First-principles data

SbPbAsO$_{6}$(11$\bar{2}$0) slab (P312), 7.8 Å film by PBEsol → ionization potential 7.19 eV
LiPN$_{2}$(110) slab (I$\bar{4}$2d), 4.8 Å film by PBE+D3(BJ) → ionization potential 5.64 eV